DFT results

SiH2Cl2 adsorbate on a bare β-Si3N4(10-10) slab (adsorbed as the whole molecule, 0.76 per square nanometre) was studied in rev-vdW-DF2//r2SCAN+rVV10 (remark: not checked against measurements; at best metastable, as a reacted form is lower in r2SCAN+rVV10), where its binding energy to the surface (negative if bound) equals -1.01 eV. SiH2Cl2 adsorption on GaN(10-10) bearing Ga–OH and N–H terminations, one per top atom (adsorbed as the whole molecule, 1.01 per square nanometre) was studied in r2SCAN+rVV10 (remark: not checked against measurements; at best metastable, as a reacted form is lower in r2SCAN+rVV10), where its binding energy to the surface (negative if bound) equals -0.85 eV. atomic Cl adsorbed on Si-terminated PtSi(011) (axes b < a < c) precovered with 3.8 CH2CHCH2 per nm² (1.58 nm² cell) was studied in RPBE//rev-vdW-DF2 (remark: the same calculation in rev-vdW-DF2 missed its lab check on clean surfaces), where its ΔE_ads (negative for stable adsorption) equals -3.27 eV and its adsorption energy difference from the bare surface (positive if weaker) equals 0.21 eV. adsorbed WO2F on tetragonal WSi2(112) (Si termination, 4.8 O/nm² preadsorbed) (surface cell area 1.24 nm²) was studied in r2SCAN+rVV10//rev-vdW-DF2 (remark: the same calculation in rev-vdW-DF2 missed its lab check on clean surfaces; the surface itself rearranges), where its ΔE_ads (negative for stable adsorption) equals -4.63 eV and its adsorption energy difference from the bare surface (positive if weaker) equals 0.45 eV. phenol adsorbed on bare monoclinic ZrO2(-111) (coverage 0.75 per nm², intact) was studied in rev-vdW-DF2//r2SCAN+rVV10 (remark: at best metastable, as a reacted form is lower in r2SCAN+rVV10), where its binding energy to the surface (negative if bound) equals -1.39 eV. Within ωB97M-V//r2SCAN+rVV10, Cl2 adsorbate on F-modified α-cristobalite SiO2(101) (F: 4.9 nm⁻²) (adsorbed as the whole molecule, 0.61 per square nanometre) (remark: not checked against measurements) is found to have a binding energy to the surface (negative if bound) of -0.27 eV. Within r2SCAN+rVV10//rev-vdW-DF2, Mo(N(CH3)2)4 adsorbed on Si-terminated Mo5Si3(110) (remark: the same calculation in rev-vdW-DF2 missed its lab check; some starts fell apart, so it may be short-lived) is found to have a ΔE_ads (negative for stable adsorption) of -2.72 eV and an E_form using solid Mo and CH4, NH3 and H2 gases as references of 7.51 eV. pyridine adsorbed on hydroxylated α-Al2O3(1-102), with 4.1 terminal OH and 4.1 bridging OH per nm² (adsorbed as the whole molecule, 0.82 per square nanometre) was studied in HSE06-D3//r2SCAN+rVV10 (remark: not checked against measurements), where its binding energy to the surface (negative if bound) equals -1.66 eV. Within optB88-vdW//rev-vdW-DF2, HF on Al-terminated Ni2Al3(10-11) (remark: the same calculation in rev-vdW-DF2 missed its lab check) is found to have a ΔE_ads (negative for stable adsorption) of -0.37 eV. Within r2SCAN+rVV10, BH3 adsorbed on bare cubic TaN(100), distorted (coverage 0.65 per nm², intact) (remark: this method missed its lab check; the thin slab distorts; counts from the monomer, though the vapour can be largely dimers; the surface is metastable, as it has a lower form) is found to have a binding energy to the surface (negative if bound) of -2.82 eV. Within optB88-vdW//rev-vdW-DF2, Al(N(CH3)2)3 adsorbed on Al-terminated θ-CuAl2(001) precovered with 15.9 Al per nm² (surface cell area 1.83 nm²) (remark: the same calculation in rev-vdW-DF2 missed its lab check on clean surfaces; an adsorbed state may be short-lived) is found to have a ΔE_ads (negative for stable adsorption) of -2.80 eV and an adsorption energy difference from the bare surface (positive if weaker) of 0.00 eV. HfCp(NMe2)3 adsorbed on bare GaAs(110) (adsorbed as the whole molecule, 0.74 per square nanometre) was studied in HSE06-D3//r2SCAN+rVV10 (remark: the same calculation in r2SCAN+rVV10 missed its lab check), where its binding energy to the surface (negative if bound) equals -1.67 eV. the Co(CO)3(NO) adsorption complex on fully NH-terminated TiN(111), the NH sitting in the following N layer positions (adsorbed as the whole molecule, 1.08 per square nanometre) was studied in r2SCAN+rVV10 (remark: not checked against measurements; an idealized termination), where its binding energy to the surface (negative if bound) equals -0.55 eV. adsorbed BF3 on Rh(100) was studied in optB88-vdW//rev-vdW-DF2 (remark: the same calculation in rev-vdW-DF2 missed its lab check), where its ΔE_ads (negative for stable adsorption) equals -0.27 eV and its formation energy referenced to gas-phase HF, BH3 and H2 equals -4.50 eV. AlF3/D0_23-ZrAl3(110) (Al-terminated) was studied in RPBE//rev-vdW-DF2 (remark: the same calculation in rev-vdW-DF2 missed its lab check), where its ΔE_ads (negative for stable adsorption) equals -1.73 eV and its E_form (ref. Al(s), HF(g), H2(g)) equals -5.24 eV. Within rev-vdW-DF2, Mo(CH2CHCH2)4* on H-precovered Mo(110), 11.4 H nm⁻² (surface cell area 1.75 nm²) (remark: this method missed its lab check on clean surfaces) is found to have a ΔE_ads (negative for stable adsorption) of -1.55 eV and an adsorption energy difference from the bare surface (positive if weaker) of 0.87 eV. Within r2SCAN+rVV10, GaMe3-adsorbed clean Ni(100) slab (adsorbed as the whole molecule, 1.04 per square nanometre) (remark: this method missed its lab check; at best metastable, as a reacted form is lower in r2SCAN+rVV10) is found to have a binding energy to the surface (negative if bound) of -1.74 eV. W(NtBu)2(NMe2)2 adsorbed on Si(100)-(2×1), with one NH2 and one H on each dimer, and every NH2 on the same side of the row (coverage 0.42 per nm², intact) was studied in ωB97M-V//r2SCAN+rVV10 (remark: not checked against measurements), where its binding energy to the surface (negative if bound) equals -0.89 eV. Within HSE06-D3//r2SCAN+rVV10, Si2H6/bixbyite-Y2O3(111) (clean surface) (adsorbed as the whole molecule, 0.52 per square nanometre) (remark: not checked against measurements; at best metastable, as a reacted form is lower in r2SCAN+rVV10) is found to have a binding energy to the surface (negative if bound) of -1.67 eV. Si2H6 adsorbed on Co/Si-terminated CoSi(100) precovered with 3.2 Me-amd per nm² (1.56 nm² cell, Me-amd: N,N'-dimethylacetamidinate) was studied in r2SCAN+rVV10//rev-vdW-DF2 (remark: the same calculation in rev-vdW-DF2 missed its lab check on clean surfaces; it may split as it lands; the layer has a lower arrangement that the search missed; the slab's lower magnetic state isn't used), where its ΔE_ads (negative for stable adsorption) equals -1.37 eV. Within rev-vdW-DF2//r2SCAN+rVV10, HBr on am-Ta2O5 with a surface OH concentration of 4.7×10¹⁴ cm⁻² (adsorbed as the whole molecule, 0.79 per square nanometre) (remark: not checked against measurements; one small patch, and a learned potential made the glass; the surface is metastable, as it has a lower form; at best metastable, as a reacted form is lower in r2SCAN+rVV10) is found to have a binding energy to the surface (negative if bound) of -0.43 eV. Within optB88-vdW//rev-vdW-DF2, adsorbed SiH3Cl on the Si-terminated CoSi2(111) slab with a preadsorbed iPr-dad coverage of 0.7 nm⁻² (1.49 nm² cell, iPr-dad: 1,4-diisopropyl-1,4-diazabutadiene) (remark: the same calculation in rev-vdW-DF2 missed its lab check on clean surfaces) is found to have a ΔE_ads (negative for stable adsorption) of -0.49 eV. Within HSE06-D3//r2SCAN+rVV10, SiMe3(NHSiMe3) adsorbed on bare monoclinic HfO2(001) (adsorbed as the whole molecule, 0.95 per square nanometre) (remark: not checked against measurements; the surface is metastable, as it has a lower form; at best metastable, as a reacted form is lower in r2SCAN+rVV10; a bond of the surface opens) is found to have a binding energy to the surface (negative if bound) of -1.82 eV. Mo(CO)6 on free-standing monolayer MoS2 with 1/16 of the top-layer S atoms removed (adsorbed as the whole molecule, 0.72 per square nanometre) was studied in r2SCAN+rVV10 (remark: not checked against measurements; at best metastable, as a reacted form is lower in r2SCAN+rVV10), where its binding energy to the surface (negative if bound) equals -0.46 eV.